Calculations on an O dangling bond (backed by two Hf) with Cl in place of the O near the interface of amorphous HfO2 on monolayer MoS2 (1.2 Å deep in a-HfO₂, measured from interface 1) with HISS (remark: one site in one model; not checked against measurements) yield a passivation reaction energy (negative if exothermic) exchanging atoms with Cl2 molecules and O2 molecules (Fermi level at mid-gap of monolayer MoS2) of -0.27 eV.
Calculations on an Si–Cl group in place of an Si–O• dangling bond near the interface of amorphous SiO₂ on monolayer MoS₂ (0.5 Å deep in a-SiO₂, measured from interface 1) with HISS (remark: one site in one model; not checked against measurements) yield a passivation reaction energy (negative if exothermic) exchanging atoms with Cl2 molecules and O2 molecules (Fermi level at mid-gap of monolayer MoS2) of -0.73 eV.